DFT results

Within PBEsol, Co(Si) (site 3 of 5) in trigonal SnSi5 (P3m1, #156) (on 1 of 20 sublattice sites) is found to have a calculated gap between filled and empty levels of 0.000 eV.

Within rev-vdW-DF2, Vac(S)⁰ (site 1 of 2) in trigonal Mo2S2SeTe (P3m1, #156) (supercell of 24 atoms) is found to have a calculated gap between filled and empty levels of 0.000 eV.

Within PBEsol, O(i)⁰ in rhombohedral MnO (R-3m, #166) (supercell of 28 atoms) is found to have a calculated gap between filled and empty levels of 0.247 eV.

monoclinic BaGaGeH (Cm, #8) (at a (11-20) biaxial strain of +4.5%) was studied in PBEsol, where its calculated gap between filled and empty levels equals 0.000 eV.